{"formula": "Al2Lu", "sg": "Fd-3m", "case": "randomly placed Al vacancies, 5.9 per 100 lattice sites, or 9% of the Al sites", "xc": "DFT-PBEsol", "typical dNN(Lu–Lu) [Å]": 3.27, "typical interatomic distance from lutetium to the closest aluminum atom [Å]": 3.14, "typical dNN(Al–Al) [Å]": 2.69}